First-principles data

We ran r²SCAN on orthorhombic Ni5SnY12 (space group Immm) and found that its bare plasma frequency ωpl is 1.67 eV, its √⟨v_F²⟩ is 1.73 ×10⁵ m/s, its resistivity–mean free path product (ρλ) is 33.2 ×10⁻¹⁶ Ω m², its minimum plasma frequency is 1.61 eV, its Drude plasma energy (maximum over directions) is 1.75 eV and its resistivity × MFP along the best axis is 31.2 ×10⁻¹⁶ Ω m².

When tetragonal Cu7Si2Zn (space group I4/mmm) is calculated with r²SCAN, the minimum Cu–Si interatomic distance is 2.34 angstrom, the nearest-neighbour spacing d(Cu–Cu) is 2.52 angstrom and the minimum Cu–Zn interatomic distance is 2.52 angstrom.